DFT results

[r2SCAN] interstitial B at the Σ11 (113)[1-10] symmetric tilt grain boundary in fluorite CoSi2, 1.07 solute atoms per nm² (remark: not checked against measurements; the solute's site lies off the boundary plane): segregation energy from the same sort of site in bulk CoSi2 (negative if bound) (most stable site) = -0.01 eV